Simulation summary

* TiCoGe (P31m), Si substituting for Ge (next to 6 Co and 3 Ti), 1 in 9: hybrid DFT (HSE06) DOS within ~0.4 eV of E_F 0.315 states/eV per atom, spin polarization near E_F -23.64 %, total spin moment per cell 10.59 μ_B, maximum spin magnetic moment on a single atom 1.698 μ_B
* ordered SrMg0.5Zn0.5, (110)-oriented film, thickness of about 8 Å, with substitution of the outermost Mg by Tl: v2-sregTM (remark: doubtful) DOS within ~0.2 eV of E_F 1.035 states/eV per atom